compound	symmetry	system	theory	defect formation energy at the valence band maximum (q = +2) [eV]	defect formation energy at the valence band maximum (q = +1) [eV]	defect formation energy at the valence band maximum (q = 0) [eV]	defect formation energy at the valence band maximum (q = -1) [eV]	defect formation energy at the valence band maximum (q = -2) [eV]
CuAl3As2Se2	P-4m2	Se vacancy, in the growth that favours it most	r2SCAN with HSE06 band edges	1.96	2.97	2.95	3.54	5.16